First-principles data

| Formula | Symmetry | Method | Remark | ΔHf [eV atom⁻¹] |
|---|---|---|---|---|
| MgScS2 | R-3m | HSE | doubtful: it includes the strain energy of another functional's geometry | -1.72 |
| intermetallic La6CoSn2 | P-62m | optB88-vdW | doubtful: it includes the strain energy of another functional's geometry | -0.46 |
| Nb2AsP | C2 | SG4 | - | -0.95 |
| Sc3Co2RhPt6 | C2/m | HSE | doubtful | -1.11 |
| Sc6ZnTe2 | P-62m | PET-OMat-S (machine-learned potential) | - | -0.63 |
| CaYPd4Al2 | P-6m2 | mBEEF | doubtful: it includes the strain energy of another functional's geometry | -0.98 |
| intermetallic CaNbIr2Al | I-4m2 | HSE | doubtful: it includes the strain energy of another functional's geometry | -0.72 |
| Cd4Zn4Se7Te | P3m1 | PET-OMat-S (machine-learned potential) | - | -0.61 |